orthorhombic MgLaZn₂In [#22], F222 order by MACE-MPA-0 (machine-learned potential) → shear modulus (VRH average) 33.12 GPa, Young's modulus E in the Hill approximation 83.42 GPa, highest Γ-point phonon frequency of the simulation cell 236.6 1/cm, configurational energy (I4̄m2 ordering taken as zero) 9.158 meV per atom, Poisson's ratio (Voigt–Reuss–Hill average) 0.260, longitudinal sound speed in the polycrystalline material 4.150 km s⁻¹
monoclinic Mn₂PtNi₆ [#12] by DFT-PBEsol → electronic DOS in a window of about ±0.2 eV centered on the Fermi energy 1.445 states/eV per atom, spin polarization ratio near the Fermi energy -11.02 %, maximum spin magnetic moment on a single atom 3.080 μB
rhombohedral MgCN₂ [#166], -2% uniaxial strain along [0001] by DFT-HSE06 → theoretical band gap E_g 5.35 eV
orthorhombic RuPt₂NiAl₄ [#65], +2% biaxial strain in the (010) plane by DFT-r2SCAN → mean atomic volume 13.5 A^3/atom
cubic Cs₂TlCrF₆ [#225] by DFT-r2SCAN → mean atomic volume 19.3 A^3/atom
TlCu2BiCl6 [R-3] by DFT-HSE06 → theoretical E_g^dir 3.424 eV
cubic HfO₂ [#205] by DFT-PBEsol → median ħω of optical transitions 8.193 eV
HfSnPtTe6 [P3m1] by vdW-DF3-opt2 → ΔE_f -0.43 eV per atom